Calculated properties

Calculations on V2Se3 in #11 with r2SCAN yield an elastic shear modulus of 41.6 GPa, an E of 102 GPa, a Poisson's ratio ν of 0.23, a density ρ of 5.62 g/cc, a K of 62.0 GPa and a universal anisotropic index of 0.23.
Calculations on CH3Cl in #36 with r²SCAN+rVV10 yield an energy above hull (E_hull) of 65 meV atom⁻¹, an energy of cohesion of 3.52 eV per atom and a density ρ of 1.50 g/cc.
With r2SCAN, we obtain for Mg3Ni2Si in #227 an elastic shear modulus of 69.6 GPa, an E of 169 GPa, a Poisson's ratio ν of 0.21, a density ρ of 4.09 g/cc, a K of 98.0 GPa and a universal anisotropic index of 0.02.
Calculations on HfPd14Al in P4/mmm with r2SCAN yield an optical dielectric constant (real part, 633 nm) of -7.5 and an ε_2 at 633 nm of 21.